Q: What does hybrid DFT (HSE06) give for CuCdCr4S8 [F-43m]?
A: The calculated electronic band gap is 0.00 eV.